First-principles data

Q: What does HISS give for MnPt3Ni12 (P4/mmm) (in the unit cell of MnCo3Ni12)?
A: The theoretical band gap is 0.0 eV.

Q: What does HLE17 give for alpha-quartz germanium dioxide (P3121)?
A: The theoretical band gap is 4.2 eV.
Experiment gives it a band gap of 6.6 eV (hexagonal, quartz type).

Q: What does rSCAN give for AgScInAl (Pmmm) (+0.75% uniaxial strain along [010])?
A: The theoretical band gap is 0.0 eV.

Q: What does HSE06 give for PbGe2SSe2 (P3m1)?
A: The theoretical band gap is 0.3 eV.

Q: What does r2SCAN give for dichromium boride (I4/mcm) (biaxial ε∥ = +1%, (001) plane)?
A: The theoretical band gap is 0.0 eV.
In experiments on unstrained Cr2B (tetragonal, I4/mcm), the band gap is 0 eV (metallic, no gap).

Q: What does PBEsol give for Sc4Sb2GeP (P-3m1)?
A: The theoretical band gap is 0.0 eV.

Q: What does r2SCAN give for MnNiAg6 (I4/mmm) (at 12 GPa)?
A: The theoretical band gap is 0.0 eV.

Q: What does TASK give for 4Ha-tantalum diselenide?
A: The theoretical band gap is 0.0 eV.
Experiment gives TaSe2 (2H, P63/mmc) a band gap of 0 eV (a metal, no gap).

Task: estimate the HSE06@PBE result for MgSe2 (Pa-3) (in the unit cell of MgTe2).
Answer: theoretical band gap 2.3 eV

Q: What does HSE06 give for CuWSe4 (P2/c)?
A: The theoretical band gap is 0.0 eV.

Q: What does v2-sregTM give for C15 HfNi2?
A: The theoretical band gap is 0.0 eV.

Task: estimate the HSE12 result for PuZn2 (Fd-3m).
Answer: theoretical band gap 0.0 eV

Q: What does r2SCAN give for In6NSb2PAs2 (Cm) (biaxial ε∥ = +2.4%, (001) plane)?
A: The theoretical band gap is 0.0 eV.

Task: estimate the HSE12 result for Co4FePtNi12 (P-1) (-2% uniaxial strain along [100]).
Answer: theoretical band gap 0.0 eV

Task: estimate the PBEsol result for Hf2NbB6 (P6/mmm).
Answer: theoretical band gap 0.0 eV

Task: estimate the GLLB-SC result for fluorite calcium fluoride (biaxial ε∥ = +1.5%, (110) plane).
Answer: theoretical band gap 12.8 eV
In the lab, unstrained CaF2 (Fm-3m) shows a band gap of 11.8 eV (indirect).

Task: estimate the PBEsol result for AgMnTe2 (R3m) (remark: not the ground state).
Answer: theoretical band gap 0.0 eV

Q: What does HSE06 give for Li2TeF6 (P312)?
A: The theoretical band gap is 4.7 eV.

Task: estimate the PBEsol result for FeCo2Sn (P4/mmm) (biaxial ε∥ = -0.8%, (001) plane).
Answer: theoretical band gap 0.0 eV

Task: estimate the HSE06 result for Ga4B3As7 (R3m) (under biaxial strain of +2% in the (0001) plane, other dimensions fixed).
Answer: theoretical band gap 0.9 eV

Task: estimate the r2SCAN+D3(BJ) result for ordered AlP0.8Sb0.2 (R3m).
Answer: theoretical band gap 0.2 eV

Task: estimate the GW (G0W0@HSE06) result for Cu2SnS2Te (Imm2).
Answer: theoretical band gap 0.5 eV

Task: estimate the GW (G0W0@r2SCAN) result for AsS2 (C2/m) (+1% [010] uniaxial strain).
Answer: theoretical band gap 1.6 eV

Task: estimate the r2SCAN+D3(BJ) result for Al2B4N3As3 (Amm2).
Answer: theoretical band gap 0.7 eV

Task: estimate the HSE06+D3(BJ) result for C4HN5 (P21/c) (+1.5% [100] uniaxial strain).
Answer: theoretical band gap 5.2 eV

Task: estimate the optPBE-vdW result for Zr5Ni4Al (P4/m) (-0.8% [110] uniaxial strain).
Answer: theoretical band gap 0.0 eV

Task: estimate the GW (G0W0@r2SCAN) result for C2H4Sb4 (Cc) (1.5 GPa).
Answer: theoretical band gap 0.6 eV

Q: What does HSE06+D3 give for C5H5FIN (P21/m)?
A: The theoretical band gap is 3.0 eV.

Task: estimate the DD-r2SCANH result for KRb3Na2Ir2Br12 (Cm).
Answer: theoretical band gap 4.6 eV

Task: estimate the v2-sregTM result for PbSnS2 (Amm2) (in the unit cell of PbSnSe2).
Answer: theoretical band gap 1.2 eV
Experiment gives unstrained PbSnS2 (Pnma) an optical gap of 1.05 eV.

Q: What does vdW-DF2 give for Cu2HgPbS3Se (Cc)?
A: The theoretical band gap is 0.0 eV.

Q: What does GW (G0W0@PBE) give for cubic Na3SbSe4 (I-43m) (at 4.5 GPa)?
A: The theoretical band gap is 1.7 eV.